First-principles data

| formula | method | remark | stretched C-H bond length in the TS geometry (bond breaking) [Å] | d(H–O) at the transition state for the incipient bond [Å] | ν_imag of the transition state (magnitude, slab frozen) [cm-1] | transition-state net Bader charge of the adsorbate [e] | zero-point energy contribution to the forward activation barrier [eV] |
|---|---|---|---|---|---|---|---|
| the reaction CCHCHCHCC* + O* → CCHCCHCC* + OH* on Ru(10-15) | rev-vdW-DF2 | the barrier may be too low, as DFT didn't follow the whole path; the barrier may be far too high, as the path may not begin at the reactant's lowest pose | 1.79 | 1.04 | 153 | -2.08 | -0.15 |